First-principles data

At the r2SCAN level, ZnRuW [P4/nmm, #129] shows a G-modulus of 110 GPa, a Young's modulus E of 284 GPa, a Poisson ratio of 0.29, a ρ of 13.5 g/cm3, a bulk modulus of elasticity of 224 GPa and a universal anisotropic index of 0.32.
At the r2SCAN level, barium indate (Ba2In2O5) [C2/m, #12] shows a G-modulus of 39.2 GPa, a Young's modulus E of 101 GPa, a Poisson ratio of 0.29, a ρ of 6.28 g/cm3, a bulk modulus of elasticity of 70.5 GPa and a universal anisotropic index of 1.3.
At the r2SCAN level, Ga5InZn [P4/mmm, #123] shows a G-modulus of 8.6 GPa, a Young's modulus E of 24.6 GPa, a Poisson ratio of 0.42, a ρ of 6.48 g/cm3, a bulk modulus of elasticity of 53.3 GPa and a universal anisotropic index of 1.6.
At the r2SCAN+rVV10 level, HoO2H2Cl [P21/m, #11] shows a G-modulus of 32.2 GPa, a Young's modulus E of 82.2 GPa, a Poisson ratio of 0.28, a ρ of 5.67 g/cm3, a bulk modulus of elasticity of 53.5 GPa and a universal anisotropic index of 3.7.
At the r2SCAN level, Sn4IrRh3La2 [P-4m2, #115] shows a G-modulus of 34.3 GPa, a Young's modulus E of 94.2 GPa, a Poisson ratio of 0.37, a ρ of 9.54 g/cm3, a bulk modulus of elasticity of 123 GPa and a universal anisotropic index of 0.14.
At the r2SCAN level, GaZrGe [Cmcm, #63] shows a G-modulus of 74.3 GPa, a Young's modulus E of 183 GPa, a Poisson ratio of 0.23, a ρ of 7.11 g/cm3, a bulk modulus of elasticity of 109 GPa and a universal anisotropic index of 0.61.
According to r2SCAN+rVV10, Ag3CaBa2Sb4 [P-4m2, #115] has a G-modulus of 23.2 GPa, a Young's modulus E of 60.6 GPa, a Poisson ratio of 0.30, a ρ of 6.51 g/cm3, a bulk modulus of elasticity of 51.4 GPa and a universal anisotropic index of 0.10.
According to r2SCAN, GaNi6Ti [P4/mmm, #123] has a G-modulus of 94.7 GPa, a Young's modulus E of 247 GPa, a Poisson ratio of 0.30, a ρ of 8.70 g/cm3, a bulk modulus of elasticity of 210 GPa and a universal anisotropic index of 1.0.
At the r2SCAN level, DyRh3B2 [P6/mmm] shows a G-modulus of 114 GPa, a Young's modulus E of 294 GPa, a Poisson ratio of 0.29, a ρ of 10.5 g/cm3, a bulk modulus of elasticity of 228 GPa and a universal anisotropic index of 0.25.
At the r2SCAN level, MnTi6As2 [P-62m, #189] shows a G-modulus of 76.2 GPa, a Young's modulus E of 191 GPa, a Poisson ratio of 0.26, a ρ of 5.74 g/cm3, a bulk modulus of elasticity of 127 GPa and a universal anisotropic index of 0.36.
According to r2SCAN, PtPd2Cr [P4/mmm, #123] has a G-modulus of 68.9 GPa, a Young's modulus E of 184 GPa, a Poisson ratio of 0.34, a ρ of 12.9 g/cm3, a bulk modulus of elasticity of 188 GPa and a universal anisotropic index of 0.70.
At the r2SCAN level, TiSrH5 [Pnma, #62] shows a G-modulus of 30.1 GPa, a Young's modulus E of 74.6 GPa, a Poisson ratio of 0.24, a ρ of 3.13 g/cm3, a bulk modulus of elasticity of 47.1 GPa and a universal anisotropic index of 0.21.